Simulation summary

[r²SCAN+rVV10] Ag₂KCl₃ [Immm, no. 71]: crystal density = 4.10 g/cm^3, energy relative to competing phases = 29 meV atom⁻¹, cohesive energy = 3.05 eV atom⁻¹
[DFT (r2SCAN)] CrPdO₄ [Cmmm, no. 65]: maximum on-site magnetic moment = 1.56 μ_B, saturation magnetic polarisation J_s = 0.00 T, energy gain of the FM state over the most stable alternative spin configuration = -22 meV per magnetic atom
[G0W0 from r²SCAN (with r²SCAN's spin-orbit coupling added)] Mg₂Ge₂As₃P [C2, no. 5]: calculated minimum direct gap minus fundamental gap from G0W0 with spin-orbit coupling = 0.00 eV
[DFT (r2SCAN)] AgInSnS4 [Imma]: crystal density = 4.92 g/cm^3, energy relative to competing phases = -22 meV atom⁻¹, cohesive energy = 3.47 eV atom⁻¹ [experimental value: AgInSnS4 (cubic, Fd-3m): density 4.91 g/cm³]
[DFT (r2SCAN)] V₃MgO₈ [P1, no. 1]: enthalpy of formation = -2.6 eV atom⁻¹
[DFT (r2SCAN)] Hf₃Te₄ [P6₃/m, no. 176], (21-30) surface plane: specific surface energy = 0.7 J/m^2
[DFT (r2SCAN)] Pt₂MnSe₆ [C2/m, no. 12]: magnetization M = 0.0 μB per atom
[DFT (r2SCAN)] Fe5Rh3 [Im-3m]: maximum on-site magnetic moment = 3.30 μ_B, saturation magnetic polarisation J_s = 2.06 T, spin polarization ratio at the Fermi energy (absolute value) = 43 %, energy gain of the FM state over the most stable alternative spin configuration = 198 meV per magnetic atom
[DFT (r2SCAN)] ZrCrMn [Pm], (001) surface: specific surface energy = 1.9 J/m^2
[r²SCAN+U] Li4Ni3Ti3Sb2O16 [Cm]: elastic shear modulus = 72 GPa, Young's modulus = 185 GPa
[DFT (r2SCAN)] V2RuN [P63/mmc], (20-21) surface: specific surface energy = 2.4 J/m^2
[DFT (r2SCAN)] Hf₃BN₂ [Immm, no. 71]: calculated E_g = 0.0 eV